| compound | case | functional | remark | passivation reaction energy (negative if exothermic) exchanging atoms with hcp Mg and hcp Hf (Fermi level at mid-gap of monoclinic HfO2) [eV] |
|---|---|---|---|---|
| O vacancy with Mg in place of Hf beside it near the interface of monoclinic HfO2(001) on amorphous SiO2 | 0.2 Å from interface 1 in m-HfO$_{2}$ | r2SCAN | one site in one model; the defect moves or rebonds away from this site; a nearby site is lower; a lower state of another sort isn't counted; not checked against measurements | 4.51 |